ωB97M-V/C-PCM//B3LYP-D4 with no outer waters predicts that the binding of Cl⁻ to [CrCl(H2O)5]²⁺ in aqueous solution to form [CrCl2(H2O)4]⁺ and H2O (remark: the same calculation in ωB97M-V/SMD missed its lab check) has a log stability constant (log₁₀ K) at 25 °C of 11.6. transition-state theory on HSE06-D3(BJ)//r2SCAN+rVV10 predicts that the reaction tBuCOOH → O2CtBu* + H* (by O-H scission, opening one of the surface's Si-O bonds; tBuCOOH = pivalic acid) on amorphous SiO2 surface bearing 4.1 OH groups per nm² (1.45 nm² supercell, gas pressure 10 Pa) (remark: r2SCAN+rVV10 missed its lab check on sticking probabilities; one patch of a glass that a learned potential made; the slab has a lower form; with estimated vibrations) has a log10 of the surface reaction rate constant relative to the adsorbed state, k in s⁻¹, T = 250 °C of -0.1.